Task: estimate the r2SCAN on r2SCAN+rVV10 geometries result for a surface Zr atom (bonded to 6 O, and to O of the adsorbate; 1.0 Å below the adsorbate-free surface's top heavy atom; one of 2 alike) beside intact adsorbed hexafluoroacetylacetone (enol) on bare monoclinic ZrO2(-111) (coverage 0.75 per nm²) (remark: at best metastable, as a reacted form is lower).
Answer: Bader charge of Zr (ground state) 2.68 e, Bader charge of Zr (with the core hole, counting its charge) 2.71 e and range of the initial-state Zr 3d5/2 shifts over the like atoms (highest less lowest) 0.16 eV